compound, space group, case, functional, result
FeMg2Na2H8, "Pbam, orthorhombic", "(1 1 0) slab, outermost layer H, subsurface 2 Na", r2SCAN, E − E_VBM of occupied surface states 0.18 eV; tensile surface stress τ averaged over in-plane directions 0.6 N/m
scheelite-type ZnSrF4, -, "(1 0 1) slab, outermost layer F, subsurface Zn", r2SCAN, E − E_VBM of occupied surface states 0.77 eV; tensile surface stress τ averaged over in-plane directions 0.3 N/m
Al3GaP4, "P-43m, cubic", "(2 1 0) slab, outermost layer a half layer of GaAl, subsurface 2 P", r2SCAN, E − E_VBM of occupied surface states 0.23 eV; energy of the lowest unoccupied surface state below the CBM 0.29 eV; tensile surface stress τ averaged over in-plane directions 1.6 N/m
Cr2S3, P-31c, "(10-10) surface, ending in Cr3S4 over Cr2S4", r2SCAN, E − E_VBM of occupied surface states 0.46 eV; tensile surface stress τ averaged over in-plane directions 0.2 N/m
NbLaBa2O6, "C2/m, monoclinic", "(1 1 1) slab, outermost layer O, subsurface O and O", r2SCAN, E − E_VBM of occupied surface states 0.13 eV; tensile surface stress τ averaged over in-plane directions 0.2 N/m
2H-CuYO2, "P63/mmc, hexagonal", "(10-10) slab, outermost layer CuO2, subsurface 2 Y", r2SCAN, E − E_VBM of occupied surface states 0.29 eV; energy of the lowest unoccupied surface state below the CBM 0.20 eV; tensile surface stress τ averaged over in-plane directions 0.3 N/m
BaP2O6, P21/c, "(100) surface, ending in O over O and Ba", r2SCAN, E − E_VBM of occupied surface states 0.19 eV; energy of the lowest unoccupied surface state below the CBM 0.15 eV; tensile surface stress τ averaged over in-plane directions 0.5 N/m
TiMgF6, "R-3, rhombohedral", "(01-12) slab, outermost layer F, subsurface 2 F", r2SCAN, E − E_VBM of occupied surface states 0.20 eV; tensile surface stress τ averaged over in-plane directions 0.2 N/m